a Ge dangling bond (backed by two Si and one Ge) with added OH near the interface of SiO2 on relaxed Si0.5Ge0.5(001) (at a depth of 0.5 Å in the Si$_{0.5}$Ge$_{0.5}$ from interface 2) was studied in TASK (remark: one site in one model; one charge is only metastable; a lower structure may be missing; the passivant doesn't stay bonded at the defect; the defect moves or rebonds away from this site; its rebonding leaves an atom further out short of a bond; its depth differs with its charge; the same calculation in HSE06 missed its lab check), where its E$_{t}$ − E$_{v}$ (0/-1), Si$_{0.5}$Ge$_{0.5}$ equals 1.58 eV.